DFT results

| Formula | Symmetry | System | Method | Remark | Result |
|---|---|---|---|---|---|
| Ga2STe2 | Imm2, #44 | +1.5% (100) biaxial strain, out-of-plane dimension fixed | TASK | doubtful | me* 0.36 m0 |
| BaHfSb2O8 | P-3m1, #164 | - | DD-r²SCANH | - | computed electronic band gap 5.64 eV |